DFT results

[r2SCAN] amorphous InGaZnO4 of low density (4.75 g/cm³), Zn atom (bonded to 4 O; 2.96 Å from the defect) at an O vacancy holding one H (charge -1; as H on metal; the missing O was bonded to 2 In and 1 Ga; nearest metals Ga at 1.7 Å, In at 2.6 Å, Ga at 3.2 Å, Zn at 3.3 Å and In at 3.5 Å) (remark: such values missed their lab check; a learned potential made the glass; it may ionize in a larger cell; metals trap two of the electrons, and in HSE06 such forms are almost never as stable as charge +1): QCC C_Q for Zn-67 = 15.7 MHz, EFG asymmetry parameter η = 0.56